Task: estimate the r²SCAN+D3(BJ) result for monoclinic Sr2SiF8 [C2/m].
Answer: mean atomic volume 14 Å3/atom

Q: What does DFT-LDA give for tetragonal Ti2W2GeSi [P4mm]?
A: The D(E) averaged from about 0.2 eV below to about 0.2 eV above EF is 0.664 states/eV per atom.

Q: What does PET-OMat-S+D3(BJ) (machine-learned potential) give for tetragonal magnesium cadmium zinc selenide (Mg2CdZnSe4) [P-4m2]?
A: The lowest q = 0 optical phonon frequency ν_opt (minus sign if imaginary) is 38.84 1/cm, the Tr(κL)/3 at 300 K is 5.667 W/mK, the phonon thermal conductivity κph in the plane normal to c at 300 K is 6.485 W/mK, the phonon thermal conductivity along the c-axis at 300 K is 4.032 W/mK and the directionally averaged lattice thermal conductivity at 300 K without isotope scattering is 5.871 W/mK.

Task: estimate the GGA-PBEsol result for trigonal gold silver chloride (AuAgCl6) [P312].
Answer: mean atomic volume 23 Å3/atom

Q: What does rev-vdW-DF2 give for Sn2TiTe6 [C2/m]?
A: The D(E) averaged from about 0.2 eV below to about 0.2 eV above EF is 0.640 states/eV per atom.

Q: What does r²SCAN+D3(BJ)-ATM give for tetragonal Au-Ag-In compound AuAg2In [I4/mmm]?
A: The mean atomic volume is 18 Å3/atom.

Task: estimate the r2SCAN meta-GGA result for cubic Ta-V-Mo-Ru compound TaVMoRu [F-43m].
Answer: λe-ph 0.232 and electronic MFP λe (T = 300 K) 15.49 nm

Q: What does r2SCAN meta-GGA give for monoclinic Al2SiGeTe6 [Cm]?
A: The hole effective mass mh* harmonically averaged over directions is 0.363 m_0.

Q: What does SevenNet-l3i5 (machine-learned potential) give for Ag3PSe4 [P-43m] (remark: without LO-TO splitting)?
A: The top zone-centre optical mode is 353 1/cm.

Q: What does GGA-PBEsol give for orthorhombic K-Au compound KAu2 [Imma]?
A: The D(E) averaged from about 0.2 eV below to about 0.2 eV above EF is 0.229 states/eV per atom, the modulus of rigidity (Hill average) is 15.88 GPa, the Young's modulus E in the Hill approximation is 43.18 GPa, the Poisson's ratio from the Hill-averaged bulk and shear moduli is 0.359, the polycrystalline P-wave velocity is 2.718 km s⁻¹ and the vt (polycrystal) is 1.274 km s⁻¹.

Q: What does BLYP give for Sc2O3 [P63/mmc]?
A: The calculated lowest direct bandgap is 3.151 eV.
Experimentally, Sc2O3 (Ia-3) has a band gap of 6.0 eV (approximate).

Task: estimate the HSE06 hybrid DFT result for rhombohedral La2AsTe [R-3m] ((11-20) biaxial strain, ε∥ = +1%, ε⊥ = 0) (remark: without LO-TO splitting).
Answer: top zone-centre optical mode 170 1/cm